Q: What does r2SCAN meta-GGA give for Be at an Ru site in a-Ru80P20 (arithmetic mean over sites) (remark: not checked against measurements; a learned potential made the glass; sites were chosen for an easy hop of the host's atom)?
A: The attractive interaction energy with a neighbouring Ru vacancy (negative if repulsive) is 0.03 eV.